r²SCAN+rVV10 run on orthorhombic (Pca2_1) Hf0.5Zr0.5O2(001) ferroelectric capacitor with W(110) electrodes at zero bias, 8 cation planes thick, ordered alloy, bcc W strained to fit the film, abrupt single-domain model, polarization counted from cubic fluorite, with Hf in place of all the outermost cations at its top interface, polarized away from the top interface, planes counted from the interface that the polarization points away from (remark: not checked against measurements) finished: DOS at the Fermi level in cation layer 1 = 0.10 per eV per cation, DOS at the Fermi level in cation layer 2 = 0.0048 per eV per cation, DOS at the Fermi level in cation layer 3 = 0.00025 per eV per cation, DOS at the Fermi level in cation layer 4 = 1.9e-05 per eV per cation, DOS at the Fermi level in cation layer 5 = 4.8e-05 per eV per cation, DOS at the Fermi level in cation layer 6 = 0.00056 per eV per cation
PBEsol on r²SCAN geometries run on substitutional platinum on an tungsten site in a-W2C, mean value over the sites sampled (remark: not checked against measurements; a learned potential made the glass; only 1 site gave a value; sites were chosen for an easy hop of the host's atom) finished: vacancy binding energy, E_b, with a neighbouring W vacancy (positive if attractive) = -0.78 eV, jump barrier into an adjacent tungsten vacancy = 0.95 eV, vacancy-mechanism activation energy referenced to W self-diffusion, ΔE_m − E_b with E_b positive for attraction = 0.78 eV
spin-polarized r²SCAN+rVV10 on geometries relaxed without spin run on wurtzite Al0.67Sc0.33N(0001) film sandwiched between two Pt(111) electrodes under short-circuit boundary conditions, 8 cation planes thick, ordered alloy with zigzag chains of the rarer cation, fcc Pt strained to fit the film, abrupt single-domain model, with Ga in place of all the outermost cations at its top interface, at the bottom electrode (remark: the same calculation in r2SCAN+rVV10 missed its lab check; includes any change in the interface's bonding) finished: change in electron Schottky barrier height on polarization reversal (P away from minus toward the electrode) = -0.43 eV
RPBE//rev-vdW-DF2 run on scission of Ti(C6H6)2* into Ti(C6H6)* and C6H6* on Si-terminated TiSi2 (111) in the C54 structure, precovered with 8.8 Cl atoms per nm², lateral cell area: 1.82 nm² (remark: the layer has a lower arrangement that the search missed; the barrier may be far too high, as the path may not begin at the reactant's lowest pose; the surface itself rearranges; the layer rearranges into a higher form than its reference, and a lower one may exist; may include a further rebuilding of the surface; DFT didn't follow the whole path; it binds differently on the clean surface; the clean surface's value is doubtful) finished: transition-state energy relative to that on the clean surface, both referenced to the gas phase = -0.52 eV